Simulation summary

## AgIn3As2Te2 (P-4m2)
r2SCAN+rVV10 results
imaginary part of the dielectric constant due to interband transitions at 3 eV: 7.8
imaginary part of the dielectric constant due to interband transitions at 5 eV: 11

## BiCuO$_2$ (No. 11)
r2SCAN+rVV10 shifted to the HSE06 gap results
refractive index at 589 nm in a direction 17° from the a axis: 2.51
refractive index along the b axis at 589 nm: 2.80
refractive index (589 nm, 11° from c): 2.92

## Zr3CoGa5 (P-62m)
r2SCAN results
orbital-resolved DOS at E$_F$ for Zr 4d (eV⁻¹ per Zr atom): 0.64
orbital-resolved DOS at E$_F$ for Co 3d (eV⁻¹ per Co atom): 0.56
orbital-resolved DOS at E$_F$ for Ga 4s (eV⁻¹ per Ga atom): 0.009
orbital-resolved DOS at E$_F$ for Ga 4p (eV⁻¹ per Ga atom): 0.12

## MgZrAg$_2$ (No. 225)
r2SCAN results
real relative permittivity (n² − k²) at 633 nm: -2.1
imaginary part of the dielectric function at 633 nm: 16

## Ca2Cu2US5 (C2/m, no. 12)
r2SCAN results
minimum Cu–S interatomic distance: 2.32 angstrom
minimum U–S interatomic distance: 2.70 angstrom
minimum Ca–S interatomic distance: 2.84 angstrom

## C$_{10}$H$_{24}$N$_2$NiO$_6$ (No. 5)
r2SCAN+rVV10 shifted to the HSE06 gap results
static refractive index n(0): 1.52
high-frequency relative permittivity: 2.32
refractive index at a wavelength of 589 nm: 1.54
optical anisotropy Δn in the long-wavelength limit: 0.052
birefringence value (Δn) at λ = 589 nm: 0.055
constringence: 73

## Sr2Fe2(PO4)3F2 (P-1)
r2SCAN+U results
ΔE$_f$: -2.65 eV/atom

## Y3NiPt2Pb3 (P-62m)
r2SCAN results
plasma frequency: 3.36 eV
root-mean-square Fermi velocity: 4.76 ×10⁵ m/s
ρλ: 22.0 ×10⁻¹⁶ Ω m²
lowest plasma frequency ω$_p$: 2.23 eV
largest principal plasma frequency: 4.90 eV
ρ × λ (best axis): 11.0 ×10⁻¹⁶ Ω m²